First-principles data

r²SCAN predicts that a Zn atom (bonded to 4 O; 3.42 Å from the defect) (the lower in shift of 2 such) at an O vacancy with one H 2.5 Å away (charge -1; as H on metal; the missing O was bonded to 1 Ga and 2 Zn; the metals nearest to the vacant site are Zn at 1.3 Å, Ga at 1.7 Å, Ga at 2.8 Å, Zn at 2.9 Å and Zn at 3.4 Å) in In-Ga-Zn oxide (amorphous, 1:3:6 metal atomic ratio) (remark: not checked against measurements; a learned potential made the glass; metals trap two of the electrons, and in HSE06 such forms are almost never as stable as charge +1; without the cell's charged background, about 0.2 eV higher per unit of positive charge; with the core hole its sign may differ) has an initial-state Zn 1s binding energy relative to the average for zinc in the defect-free film of -0.06 eV and an initial-state zinc 1s core-electron binding energy minus that of the same atom without the defect of 0.14 eV.